DFT results

HSE06 on r2SCAN+rVV10 geometries predicts that an isolated slab with 6 metal-atom layers built from bulk P21/c ZrO2 in the (010) orientation (2 NH3(ads) per side per cell, cell area 27 Å²) (remark: not checked against measurements) has a γ_surf (mean of both faces, relative to the crystal and free NH3 at 0 K) of 0.76 J m⁻², an energy above the monoclinic bulk (space group P21/c), with NH3 referenced to the free molecule at 0 K of 211.4 meV per cation and an average adsorption energy E_ads per NH3 molecule, referenced to the clean slab (negative if favourable) of -0.450 eV. r2SCAN+rVV10 predicts that a free-standing (010) film of 6 cation layers cut from polar orthorhombic (Pca21) HfO2 (polar axis c, with 1 HCl taken up on each face per 26 Å² cell) (remark: not checked against measurements) has a γ_surf (mean of both faces, relative to the crystal and free HCl at 0 K) of 0.95 J m⁻², an energy above the monoclinic bulk (space group P21/c), with HCl referenced to the free molecule at 0 K of 305.4 meV per cation, a ΔE_bulk of the parent phase relative to the m-phase (P21/c) of 44.8 meV per cation and an average adsorption energy E_ads per HCl molecule, referenced to the clean slab (negative if favourable) of -2.264 eV.